Computed values

Yb₂Pd₂In (#127)
functional: r²SCAN
volume-normalised absorption cross-section of a small spherical particle in water over 400–700 nm: 26 μm²/μm³
volume-normalised absorption cross-section of a small spherical particle in water over 700–1350 nm: 4.6 μm²/μm³